Simulation summary

With transition-state theory on r2SCAN+rVV10 (no better than guessing on published processes), we obtain for the initial uptake of MoO2Cl2 after the inhibitor pyridine (100 Pa; a full layer wherever it stays) on bare C54-TiSi2(001) versus amorphous HfO2 with 6.7 OH per nm² (precursor at 10 Pa) (remark: this method missed its lab check on sticking probabilities; first steps on ideal surfaces, not a film's selectivity; one patch of a glass that a learned potential made; the slab has a lower form; this approach missed its lab check on selectivity; uptake on TiSi2(001) is rough) a lg of the uptake rate on TiSi2(001) relative to that on HfO2, at 250 °C of 0.0.